We ran RPBE on Ru-decorated Σ3 (111)[1-10] STGB of BCC W (1.44 solute atoms per nm²) (remark: the same calculation in r2SCAN missed its lab check) and found that its energy change on moving the solute from its most stable bulk W site to the most stable segregation site (negative if bound) is -1.40 eV.